DFT results

F-43m phase of InP with Ge-for-P substitution at 6.25% of the P positions (doping level 1.2×10²¹ cm⁻³), without spin-orbit coupling, r2SCAN+rVV10 cell size and shape kept as before doping, periodically spaced neutral dopants by HSE06 on r²SCAN geometries (remark: this method missed its lab check) → calculated band gap change of the undoped host at the same hole concentration in a jellium background -0.009 eV, shift of the absorption edge to higher energy in the dopant-free host with the same number of holes in jellium 0.531 eV, optical mass of the pristine host at the same hole density with compensating jellium 0.523 m_0, unscreened plasma energy of the pristine host with as many holes and a uniform compensating background charge 1.80 eV
Ta-doped 2H-MoSe2 (P63/mmc) with 3.12% of Mo sites substituted (5.0×10²⁰ cm⁻³), layered bulk, neutral dopants in a periodic supercell, undoped r2SCAN+rVV10 lattice parameters, without SOC by r²SCAN on r²SCAN+rVV10 geometries (remark: the same calculation in HSE06 missed its lab check) → calculated band gap change of the undoped host at the same hole concentration in a jellium background 0.007 eV
Si3Ge:As (P-4m2, [As] = 3.8×10²⁰ cm⁻³, 3.12% of Ge sites), ordered alloy, periodic dopants in charge state q = 0, undoped lattice parameters from r2SCAN, w/o SOC by r2SCAN meta-GGA (remark: the same calculation in HSE06 missed its lab check) → calculated band gap change of the undoped host at the same electron concentration in a jellium background 0.000 eV
1.85 at.% Al-substituted Ge (Fd-3m, impurity density 8.1×10²⁰ cm⁻³), periodically repeated neutral dopants, lattice constants fixed at the undoped r2SCAN values, no SOC, L-point conduction band edge by TASK on r²SCAN geometries (remark: the same calculation in HSE06 missed its lab check; the band edge that is followed isn't the host's outermost in this method) → calculated band gap change of the undoped host at the same hole concentration in a jellium background 0.010 eV
InGaZnO4 (R3m) containing 3.1×10²¹ cm⁻³ of Sn_Ga defects (25% of Ga sites), ordered uncharged dopants in a crystal with separate gallium and zinc layers, r2SCAN-optimized lattice of the undoped material, spin-orbit effects ignored by r2SCAN meta-GGA (remark: the same calculation in HSE06 missed its lab check) → calculated band gap change of the undoped host at the same electron concentration in a jellium background -0.003 eV, optical bandgap increase of the undoped host with as many excess electrons in a homogeneous neutralizing background 1.999 eV, electron effective mass from the plasma frequency (undoped host in jellium, same n) 0.656 m_0, bare plasma energy of the jellium-doped host at the same electron density 2.54 eV
InP (F-43m) with Se on 6.25% of the P sites (1.2×10²¹ cm⁻³), periodic array of neutral dopants, at the undoped r2SCAN+rVV10 lattice, no spin-orbit coupling by LAK on r²SCAN geometries (remark: the same calculation in HSE06 missed its lab check) → calculated band gap change of the undoped host at the same electron concentration in a jellium background -0.007 eV
ZnO (P63mc) at a doping level of 2.6×10²¹ cm⁻³ (6.25% substitution of Zn by Si), neutral dopants arranged periodically, fixed undoped r2SCAN cell, without spin-orbit interaction by HSE06 on r²SCAN geometries (remark: this method missed its lab check) → calculated band gap change of the undoped host at the same electron concentration in a jellium background -0.489 eV, optical bandgap increase of the undoped host with as many excess electrons in a homogeneous neutralizing background 2.499 eV, electron effective mass from the plasma frequency (undoped host in jellium, same n) 0.632 m_0, bare plasma energy of the jellium-doped host at the same electron density 3.40 eV
1.85 at.% As-substituted Ge (Fd-3m, impurity density 8.1×10²⁰ cm⁻³), periodically repeated neutral dopants, lattice constants fixed at the undoped r2SCAN values, no SOC, L-point conduction band edge by HSE06 on r²SCAN geometries (remark: this method missed its lab check; the band edge that is followed isn't the host's outermost in this method) → calculated band gap change of the undoped host at the same electron concentration in a jellium background -0.035 eV
InGaZnO4 (R3m) with Sn on 6.25% of the Ga sites (7.7×10²⁰ cm⁻³), crystal with Ga and Zn in separate layers, periodic array of neutral dopants, at the undoped r2SCAN lattice, no spin-orbit coupling by r2SCAN meta-GGA (remark: the same calculation in HSE06 missed its lab check) → calculated band gap change of the undoped host at the same electron concentration in a jellium background -0.001 eV, optical bandgap increase of the undoped host with as many excess electrons in a homogeneous neutralizing background 1.007 eV, electron effective mass from the plasma frequency (undoped host in jellium, same n) 0.390 m_0, bare plasma energy of the jellium-doped host at the same electron density 1.65 eV
niobium-doped In2O3 (Ia-3) containing 9.5×10²⁰ cm⁻³ of substitutional Nb_In (3.12% of that sublattice), neutral impurity under periodic boundary conditions, site surrounded by 6 O, site-symmetry group 2, cell held at the undoped r2SCAN lattice, without spin-orbit coupling by LAK on r²SCAN geometries (remark: the same calculation in HSE06 missed its lab check; another form is close in energy, and other methods may prefer it) → calculated band gap change of the undoped host at the same electron concentration in a jellium background -0.015 eV, optical bandgap increase of the undoped host with as many excess electrons in a homogeneous neutralizing background 1.671 eV, electron effective mass from the plasma frequency (undoped host in jellium, same n) 0.462 m_0, bare plasma energy of the jellium-doped host at the same electron density 2.39 eV
3C polytype of SiC (F-43m) with tellurium substituting for 6.25% of the silicon at a dopant density of 3.0×10²¹ cm⁻³, neutral dopants arranged periodically, fixed undoped r2SCAN cell, without spin-orbit interaction by TASK on r²SCAN geometries (remark: the same calculation in HSE06 missed its lab check) → calculated band gap change of the undoped host at the same electron concentration in a jellium background -0.166 eV, electron effective mass from the plasma frequency (undoped host in jellium, same n) 0.426 m_0, bare plasma energy of the jellium-doped host at the same electron density 4.43 eV
InP (F-43m) with Cd replacing 1.56% of the In atoms (3.1×10²⁰ cm⁻³), without spin-orbit coupling, r2SCAN+rVV10 cell size and shape kept as before doping, periodically spaced neutral dopants by TASK on r²SCAN geometries (remark: the same calculation in HSE06 missed its lab check) → calculated band gap change of the undoped host at the same hole concentration in a jellium background 0.007 eV, shift of the absorption edge to higher energy in the dopant-free host with the same number of holes in jellium 0.220 eV, optical mass of the pristine host at the same hole density with compensating jellium 0.488 m_0, unscreened plasma energy of the pristine host with as many holes and a uniform compensating background charge 0.931 eV